Simulation summary

tetragonal IrPtCu2 in P4mm
functional: revTPSS
mean atomic volume: 13 Å³ per atom

monoclinic Na2NiZnO4 in P2/m
functional: r2SCAN+rVV10
enthalpy of formation: -1.5 eV atom⁻¹